{"compound": "clean Si(111)-2×2 with adatoms", "system": "band of the rock of BH3 bonded to Si (2 modes per cell) at the reacting site after the step B2H6(g) → BH3* + BH3(g) (at an adatom and the nearest rest atom (bare Si and bare Si)), 1.5 nm² supercell", "method": "GGA-PBEsol", "remark": "not checked against measurements; the product may have lower forms", "out-of-plane IR intensity per cell [km/mol]": 0.1}
{"compound": "gas-phase reaction e + CI4 → CI3 + I⁺ + 2e", "method": "CCSD(T)//ωB97X-D3(BJ)", "thermodynamic energy threshold E_thr at 0 K [eV]": 11.80}
{"compound": "free-standing (-111) slab of monoclinic (P21/c) ZrO2 with 5 cation layers", "system": "double-sided HCl adsorption, 1 per side per 44 Å² cell", "method": "r2SCAN+rVV10", "remark": "not checked against measurements", "mean effective coordination number CN_eff for cation plane 1 from the top surface and its counterpart from the bottom surface": 6.3, "mean effective coordination number CN_eff for cation plane 2 from the top surface and its counterpart from the bottom surface": 6.8, "mean effective coordination number CN_eff for cation plane 3 from the top surface and its counterpart from the bottom surface": 6.7}
{"compound": "Zn at the Σ11 (113)[1-10] symmetric tilt grain boundary in fcc Ir", "system": "substitutional at Ir site, 1.17 solute atoms/nm²", "method": "r2SCAN + Landauer transport", "remark": "this method missed its lab check on pure metals' clean boundaries; may not be converged", "ΔRA relative to the clean boundary [fΩ m²]": 0.073, "resistance–area product (RA) [fΩ m²]": 0.357, "electron reflection coefficient R (mean) [%]": 42.1, "specific Landauer conductance (per unit area) [×10¹⁵ S/m²]": 1.179}
{"compound": "the reaction Al(N(CH3)2)* → Al* + N(CH3)2* on Al/Ni-terminated NiAl(110) precovered with 6.4 O per nm²", "system": "0.94 nm² cell", "method": "rev-vdW-DF2", "remark": "the surface itself rearranges; the search may have missed a lower arrangement of the layer", "length of the breaking Al-N bond in the transition state [Å]": 3.04, "imaginary frequency of the transition state (magnitude, rigid slab) [cm⁻¹]": 65, "net atomic Bader charges summed over the adsorbate in the transition state [e]": 0.72, "ZPE(TS) − ZPE(reactant state) [eV]": -0.03}
{"compound": "hexafluoroacetylacetone (enol) adsorbed on 4H-SiC(0001), with one OH on each top Si atom", "system": "intact molecule, surface coverage 1.02 nm^-2", "method": "RPBE-D3//r2SCAN+rVV10", "remark": "not checked against measurements; an idealized termination", "adsorption energy (negative if bound) [eV]": -0.46}
{"compound": "amorphous In-Ga-Zn oxide (In:Ga:Zn = 2:1:1)", "system": "O atom (neighbours Zn at 1.95 Å (which has 4 O), In at 2.03 Å (6 O), In at 2.06 Å (5 O); 2.58 Å from the defect) at interstitial H (charge -1; as H on metal; nearest metals Ga at 1.6 Å, In at 2.1 Å, Ga at 2.9 Å, Ga at 3.3 Å and Ga at 3.7 Å)", "method": "r²SCAN", "remark": "not checked against measurements; a learned potential made the glass; usually not the lowest form at this charge; includes a lasting rearrangement of the glass; without the cell's charged background, about 0.2 eV higher per unit of positive charge; with the core hole its sign may differ", "O 1s BE shift (initial state only) vs. mean O BE of the defect-free film [eV]": -0.47, "initial-state oxygen 1s core-electron binding energy minus that of the same atom without the defect [eV]": -0.43}
{"compound": "As in place of one Rh atom 0.5 Å below the Si-terminated MnP-type RhSi(011) surface", "system": "axes b < a < c, As relaxes off the site", "method": "RPBE on rescaled rev-vdW-DF2 geometries", "remark": "the same calculation in rev-vdW-DF2 missed its lab check on pure metals; metastable, as the impurity lies lower away from the site; reference state: a whole plane shifted sideways, so it may depend on the slab's size", "segregation energy E_seg with respect to the same type of site at a depth of 3.3 Å (negative if this site is favoured) [eV]": -1.36}
{"compound": "cleavage of SiF3CH3* into CH3* and SiF3* on PtSi(011) terminated by Si (axis convention b < a < c)", "method": "harmonic transition-state theory on r2SCAN+rVV10//rev-vdW-DF2", "remark": "the same calculation in rev-vdW-DF2 missed its lab check on barriers", "log10(kf/s⁻¹) at 200 °C": -4.7, "log10(kf/s⁻¹) at 300 °C": -1.8, "log10(kf/s⁻¹) at 400 °C": 0.2, "log10 of the reverse rate coefficient in s⁻¹ per surface site at 300 °C, for unit coverages of the reacting species": -13.0, "log10 of the reaction probability per gas-surface collision at 300 °C": -14.6}
{"compound": "ZrO2:Sr (Pca2₁, 3.12% cation-site substitution, 1.56% of O sites vacant for charge balance)", "system": "-2% biaxially strained (111) film, disorder represented by a single Zr31SrO63 SQS, concerted polarization flip via Pbcm as the oxygens pass between cations from one side of their plane to the other", "method": "LDA", "remark": "the same calculation in r2SCAN+rVV10 missed its lab check; real films switch at far lower fields", "intrinsic coercive field from the maximum slope of the switching path, forward [MV/cm]": 14.7, "intrinsic switching field from the maximum slope of the energy path, backward [MV/cm]": 17.3}
{"compound": "2H-molybdenum diselenide", "system": "arsenic at an interstitial site (As_i)", "method": "HSE06", "remark": "a lower state may be missing; this method missed its lab check on levels", "E_ZPL (electron capture, initial charge 0) [eV]": 0.97, "Franck–Condon shift for electron capture at charge 0 [eV]": 0.01, "emission maximum assuming radiative electron capture by a center of charge 0 [eV]": 0.95, "luminescence band width at 300 K for capture of an electron by the defect with charge 0 [eV]": 0.07}
{"compound": "RuAl (ruthenium aluminide)", "space_group": "Pm-3m", "system": "unsupported (110) film with a thickness of 0.63 nm, made, 3-atomic-layer slab, ordered H adsorption on the top side at a coverage of 7.9 × 10¹⁴ atoms/cm²", "method": "RPBE on rescaled r2SCAN geometries", "remark": "this method missed its lab check on elements' work functions", "work function Φ averaged over both faces [eV]": 4.66}
{"compound": "V_O–N complex near the a-Al2O3/bixbyite In2O3(001) interface", "system": "z = 5.2 Å into amorphous Al2O3, with z = 0 at interface 1", "method": "HSE06", "remark": "one site in one model; one charge is only metastable; includes a wider rearrangement of the stack; this method missed its lab check", "EV-referenced ε(+2/+1) of bixbyite In2O3 [eV]": 3.04}
{"compound": "thermal ALD of Rh on Rh(111) from Rh(hfac)(CO)2, then chd", "system": "doses: 10 Pa for 2 s then 100 Pa for 10 s, with 5 s purges, chd: 1,3-cyclohexadiene, hfac: hexafluoroacetylacetonate", "method": "a mean-field microkinetic model on optB88-vdW//rev-vdW-DF2 (worse than guessing on published processes)", "remark": "this model missed its lab check; the model has no sink for the precursor's carbon, so any that stays limits growth; no growth of Rh, with solid C favoured; that may be false, as this functional puts deposition too far uphill; not yet steady", "net GPC (Rh, 200 °C) [atoms/nm²]": 0.027}
{"compound": "β-Si3N4(0001) slab terminated by 6.0 NH2 and 6.0 NH per square nanometer of surface", "system": "C atom (bonded to 3 H and Ga; one of 3 alike) of intact adsorbed GaMe3, areal coverage of 0.67 per square nanometer", "method": "r2SCAN+rVV10", "r(C-H) [Å]": 1.09, "r(C-Ga) [Å]": 1.99, "z − z(top heavy atom of the adsorbate-free surface) [Å]": 2.4}
{"compound": "V_O + Cl near the interface of a-Al2O3 on a-InGaZnO4", "system": "z = 0.4 Å into amorphous Al2O3, with z = 0 at interface 2", "method": "HSE06", "remark": "one site in one model", "net spin moment, q = +1 [Bohr magnetons]": 0.00, "d_min of the Cl atom (bond to Al, q = +1) [Å]": 2.194, "IAO charge on the chlorine atom (q = +1) [e]": -0.07}
{"compound": "gas-phase dissociative electron attachment e⁻ + SeMe(NCO) → Se(NCO)⁻ + CH3", "method": "r2SCAN-D4//ωB97X-D3(BJ)", "remark": "not checked against measurements", "thermodynamic energy threshold E_thr at 0 K [eV]": -0.05}
{"compound": "amorphous In-Ga-Zn-O (In:Ga:Zn = 1:2:1)", "system": "Zn atom (bonded to 4 O; 2.92 Å from the defect) at interstitial H (charge +1; as a hydroxyl; nearest metals Ga at 2.4 Å, Ga at 2.4 Å, Zn at 2.4 Å, Ga at 2.7 Å and Zn at 2.9 Å)", "method": "LAK on r2SCAN geometries", "remark": "such values missed their lab check; a learned potential made the glass", "⁶⁷Zn quadrupole coupling C_Q (eQV_zz/h) [MHz]": -21.3}
{"compound": "tetragonal HfO2 (P42/nmc) with Ce on 12.5% of cation sites in a layer-by-layer filling of adjacent cation planes normal to the polar phase's c axis", "system": "Hf28Ce4O64 supercell, zero stress", "method": "GGA-PBEsol", "remark": "the tetragonal cell is distorted, and is tetragonal only on average", "minimum pseudocubic lattice parameter [Å]": 5.119, "intermediate edge length of the pseudocubic cell [Å]": 5.131, "longest edge of the pseudocubic cell [Å]": 5.154}
{"compound": "diffusion of the Ni self-interstitial along the Σ5 (310)[001] symmetric tilt grain boundary in fluorite NiSi2", "method": "GGA-PBEsol", "remark": "not checked against measurements; the defect's lowest form includes an antisite, and might come apart; a path might leave an antisite behind", "migration energy barrier in the [001] direction [eV]": 1.25, "migration barrier along the easiest direction, referenced to bulk [eV]": -0.34, "migration barrier in the easiest direction minus the bulk's, plus the segregation energy [eV]": -1.90}
{"compound": "α-cristobalite SiO2(101) with 4.9 single silanols per nm²", "system": "etch step (*O)3Sn(OH) + HCl(g) → (*O)3SnCl + H2O(g) (HCl replacing OH; Sn in place of the reacting Si atom), 1.63 nm² cell", "method": "rev-vdW-DF2//r2SCAN+rVV10", "remark": "r2SCAN+rVV10 missed its lab check on barriers; a higher saddle may lie on the way; the saddle covers only a later part of the step; the saddle covers only part of the step", "reverse barrier from the adsorbed products [eV]": 0.21}
{"compound": "a free-standing (100) film of 6 cation layers cut from non-polar orthorhombic (Pbcn) Hf0.5Zr0.5O2", "system": "indexed on a 4.9 × 5.7 × 5.2 Å cell, Hf and Zr in alternate planes, with 2 H2O taken up on each face per 30 Å² cell", "method": "r2SCAN+rVV10", "remark": "not checked against measurements", "mean effective coordination number CN_eff for cation plane 1 from the top surface and its counterpart from the bottom surface": 5.8, "mean effective coordination number CN_eff for cation plane 2 from the top surface and its counterpart from the bottom surface": 5.8, "mean effective coordination number CN_eff for cation plane 3 from the top surface and its counterpart from the bottom surface": 5.8}
{"compound": "amorphous HfO2 surface with an OH density of 6.7 nm⁻²", "system": "bis(ethylcyclopentadienyl)ruthenium adsorbed on a full inhibitor layer of acetylacetone (enol) (bound by Hacac + OH* → C5H7O2* + H2O; 3.3 per nm²), surface cell area 1.19 nm², p = 10 Pa", "method": "transition-state theory on r2SCAN+rVV10", "remark": "not checked against measurements; crowded by its periodic images; one patch of a glass that a learned potential made; with estimated vibrations", "log10 of the equilibrium fractional coverage by the intact molecule at 250 °C, ignoring reactions": -7.3}
{"compound": "TiN (titanium nitride)", "space_group": "Fm-3m", "system": "unsupported (110) film with a thickness of 2.99 nm, made, 20 monolayers", "method": "r²SCAN", "g(EF), electronic density of states per atom at the Fermi level [states/(eV atom)]": 0.412}
{"compound": "amorphous ternary oxide containing indium and zinc in a mole ratio of 1 to 5", "system": "O atom (neighbours Zn at 1.92 Å (which has 4 O), Zn at 1.94 Å (4 O), Zn at 1.95 Å (4 O), Zn at 2.14 Å (4 O); 2.42 Å from the defect) at interstitial H (charge -1; as H on metal; nearest metals Zn at 1.6 Å, Zn at 1.7 Å, Zn at 2.7 Å, Zn at 2.7 Å and Zn at 2.8 Å)", "method": "HSE06 on r2SCAN geometries", "remark": "such values missed their lab check; a learned potential made the glass; usually not the lowest form at this charge", "electric quadrupole coupling constant C_Q of the O-17 nucleus [MHz]": 3.01, "asymmetry ηQ of the quadrupole coupling tensor": 0.74}
{"compound": "amorphous ternary oxide containing gallium and zinc in a mole ratio of 1 to 1", "system": "Ga atom (bonded to 5 O; 3.48 Å from the defect) at an O vacancy (charge 0; the missing O was bonded to 3 Ga; nearest metals Ga at 1.5 Å, Ga at 1.7 Å, Ga at 2.7 Å, Zn at 3.1 Å and Zn at 3.2 Å)", "method": "r²SCAN", "remark": "not checked against measurements; a learned potential made the glass; with the core hole its sign may differ", "Ga 1s BE shift (initial state only) vs. mean Ga BE of the defect-free film [eV]": 0.02, "initial-state gallium 1s core-electron binding energy minus that of the same atom without the defect [eV]": -0.26}
{"compound": "aqueous conversion of [Cu(H3SiO4)(H2O)] (linear, singlet, ligand bound by 1 O, protonated at O ×3) to [Cu(H3SiO4)(H2O)2] (T-shaped, singlet, ligand bound by 1 OH, protonated at O ×2 and coordinated O)", "system": "balanced by liquid water; ligand, in any protonation state: silicate", "method": "r2SCAN-D4/SMD//B3LYP-D4 with no outer waters", "remark": "not checked against measurements", "standard Gibbs energy change (ΔG°, 25 °C) [kJ/mol]": 31.2}
{"compound": "AlN (aluminum nitride)", "system": "aluminum vacancies, defect charge -3, conc. 1E20 cm-3, w/o free-carrier scattering, directional avg.", "method": "PBEsol (partly with r2SCAN force constants) + T-matrix and Boltzmann transport", "remark": "the same calculation in r2SCAN missed its lab check on dopants that give free carriers; the defect's scattering is probably a little low; a lower structure may have been missed; this charge state may not be the stable one; rough, as a distortion around the defect is nearly unstable", "relative decrease in lattice thermal conductivity κL at 300 K [%]": 61, "additional thermal resistivity at 300 K [m K/kW]": 5.1}
{"compound": "gas-phase reaction Al(N(CH3)2)2(Me-amd) → Al(N(CH3)2)(Me-amd) + N(CH3)2", "system": "Me-amd: N,N'-dimethylacetamidinate", "method": "CCSD(T)//PBE0-D3(BJ)", "remark": "not checked against measurements", "ΔH_rxn at 298 K [kJ/mol]": 395.6}
{"compound": "gaseous SnH2Cl2", "system": "name: dichlorodihydridotin", "method": "B2GP-PLYP-D3(BJ)//ωB97X-D3(BJ)", "remark": "not checked against measurements", "first vertical ionization energy [eV]": 11.22, "adiabatic IP [eV]": 10.64, "AEA [eV]": 1.36, "anion vertical detachment energy [eV]": 3.07}
{"compound": "Pca2_1 HfO2:Al with 6.25% Al on the cation sublattice and 1.56% compensating plus 1.56% uncompensated V_O on the O sublattice", "system": "zero stress, single Hf30Al2O62 SQS cell, homogeneous polarization switching with polar and spacer layers interchanged", "method": "HSE06 on r2SCAN+rVV10 geometries", "remark": "not checked against measurements", "polarization switching barrier [meV per formula unit]": 67.5}
{"compound": "the aqueous cleavage of the Hf-O bond of Hf(OH)3-OAl(OH)2(H2O) (a cluster model of doped or mixed HfO2) by HF2⁻", "system": "3 further explicit waters, etchant at 1 mol/L, a path on which the metal first binds the new group", "method": "PBE0-D3(BJ)/SMD//B3LYP-D4", "remark": "this method missed its lab check; includes the metal's uptake of water; the metal may hold too few waters; forms with a further bridge, which can be much lower, were left out", "Gibbs free energy of association of the separated reactants into the reactant complex at 25 °C [kJ/mol]": -53.9, "ΔG_TS1 relative to the sum of the isolated reactants (Hf–F bond making, T = 25 °C) [kJ/mol]": -15.2, "ΔG(INT1) at 25 °C relative to separated reactants (scissile bond intact, incoming non-water ligand coordinated to the metal) [kJ/mol]": -98.8, "free energy of the second transition state (formation of the Hf–F bond) relative to the isolated reactants at 25 °C [kJ/mol]": -49.4, "relative Gibbs energy ΔG of INT2 (bond uncleaved, incoming non-water group bound to the metal, 25 °C, separated reactants as zero) [kJ/mol]": -121.5, "Gibbs energy ΔG of the Hf–O bond-breaking transition state TS3 at 25 °C referenced to infinitely separated reactants [kJ/mol]": -72.9}